{"compound": "SnNb2O6", "space_group": "C2/c", "system": "-4.5% biaxial strain in the (001) plane, other dimensions held", "method": "TASK", "calculated minimum direct band gap [eV]": 2.027}